{"compound": "CdZn3GeO6", "space_group": "#160", "method": "SevenNet-0+D3(BJ) (machine-learned potential)", "lowest zone-center optical phonon frequency (negative if imaginary) [cm^-1]": 37.91}